First-principles data

When K2NaSb [P63mc] is calculated with PBEsol (remark: doubtful: the cell and its end members may not have kept one structure), the ΔE_mix vs. P63/mmc Na3Sb and P63/mmc K3Sb is 35.96 meV per atom.